Simulation summary

## Ag4MnGe2S7 (space group Cc, no. 9)
r²SCAN results
V_zz at the Mn nucleus: 2.30 ×10²¹ V/m²
η_Q(Mn): 0.42
Mn NQCC (absolute value): 18.3 MHz
highest Mn NQR frequency: 5.33 MHz

## Cs2PuI6 (space group Fm-3m, no. 225)
r²SCAN+rVV10 results
energy separation to the next valence band of the same spin: 0.00 eV

## ScAuGe (space group Pnma)
r²SCAN results
formation energy from the elements: -0.76 eV/atom

## Cu5As (space group P-62m, no. 189)
r²SCAN results
DOS at E_F: 0.35 per eV per atom

## Hf3Zr7 (space group Immm)
r²SCAN results
ρλ product along the least favorable axis: 16.2 ×10⁻¹⁶ Ω m²

## ordered YGe0.5Si0.5 (space group Amm2, no. 38)
r²SCAN results
imaginary dielectric function ε_2 (interband only) at 0.5 eV: 9.1
imaginary dielectric function ε_2 (interband only) at 0.75 eV: 21
imaginary dielectric function ε_2 (interband only) at 1 eV: 20
imaginary dielectric function ε_2 (interband only) at 1.25 eV: 15
imaginary dielectric function ε_2 (interband only) at 1.5 eV: 13
imaginary dielectric function ε_2 (interband only) at 2 eV: 12

## NpRu2RhB2 (space group Cmmm, no. 65), Mössbauer hyperfine parameters of 99Ru
r²SCAN results
isomeric shift of ruthenium referred to Ru metal: -0.18 mm/s
electric quadrupole interaction parameter eQV_zz for ruthenium: 0.54 mm/s
V_zz at the Ru nucleus: 6.97 ×10²¹ V/m²
η_Q(Ru): 0.32

## ZnMoO4 (space group P2/c, no. 13)
r²SCAN results
mean net atomic charge of Zn from Bader analysis: 1.46 e
mean net atomic charge of Mo from Bader analysis: 2.85 e
mean net atomic charge of O from Bader analysis: -1.08 e

## LaTa4Ge2 (space group Cmmm, no. 65)
r²SCAN results
elastic constant C11: 220 GPa
elastic constant C12: 101 GPa
elastic constant C13: 138 GPa
elastic constant C22: 239 GPa
elastic constant C23: 77.3 GPa
elastic constant C33: 177 GPa

## CrNi2B4 (space group Immm, no. 71)
r²SCAN results
PDOS(E_F) of chromium 3d orbitals per eV per atom of Cr: 0.58
PDOS(E_F) of nickel 3d orbitals per eV per atom of Ni: 0.52
PDOS(E_F) of boron 2p orbitals per eV per atom of B: 0.14

## C13H9N3O6S2 (space group P-1, no. 2)
r²SCAN+rVV10 results
atomic volume: 10.5 Å^3/atom

## LaIr2In7 (space group I4/mmm, no. 139)
r²SCAN results
formation energy from the elements: -0.43 eV/atom